We ran ωB97M-V//r2SCAN+rVV10 on the reaction Zr(tfac)2* + F* + Htfac(g) → Zr(tfac)3* + HF(g) (tfac = trifluoroacetylacetonate) at the added Zr atom (originally bonded to 6 F) on (100) surface of β-ZrF₄ with one ZrF₄ unit added (surface area of 1.54 nm² per cell) (remark: not checked against measurements; crowded by its periodic images) and found that its reaction energy of ligand uptake is -0.25 eV.

When the reaction Hf(C2H5)2* + F* + C2H6(g) → Hf(C2H5)3* + HF(g) at a top Hf atom (originally bonded to 6 F) on HfF₄(1̄11) (surface area of 1.78 nm² per cell) is calculated with r2SCAN+rVV10 (remark: not checked against measurements), the reaction energy of ligand uptake is 3.20 eV.

When the reaction Al* + F* + CH3SH(g) → Al(SCH3)* + HF(g) at a top Al atom (originally bonded to 3 F and 3 O) on F-terminated α-Al₂O₃(0001) (10.2 F/nm²) (reconstructed surface, 1.37 nm² cell) is calculated with r2SCAN+rVV10 (remark: not checked against measurements; the surface has many rebuilt forms, and lower ones may exist), the reaction energy of ligand uptake is 0.01 eV.

When the reaction Al* + CO(g) → Al(CO)* at a top Al atom (originally bonded to 6 F) on 6-coordinate surface site on α-AlF₃(011̄2) (surface area of 1.92 nm² per cell) is calculated with r2SCAN+rVV10 (remark: not checked against measurements; a state may be metastable), the reaction energy of ligand uptake is -0.42 eV.

When the reaction Pb* + F* + SiI4(g) → PbI* + SiFI3(g) at a top Pb atom (originally bonded to 7 F) on PbF₂ (β polymorph), (111) surface (surface area of 1.35 nm² per cell) is calculated with HSE06-D3(BJ)//r2SCAN+rVV10 (remark: not checked against measurements; may include a rearrangement of the surface), the reaction energy of ligand uptake is -1.07 eV.